Simulation summary

| formula | space group | method | remark | energy relative to wurtzite [meV per atom] |
|---|---|---|---|---|
| AlN | F-43m | PBEsol+D3(BJ) | doubtful: it includes the strain energy of another functional's geometry | 22.61 |
| NaCl-type GaN | - | PBEsol | - | 437.3 |
| rock-salt InN | Fm-3m | rSCAN | doubtful: it includes the strain energy of another functional's geometry | 181.8 |
| B3 ZnO | - | RPBE | - | 7.74 |
| BN | F-43m | PBEsol | - | -17.11 |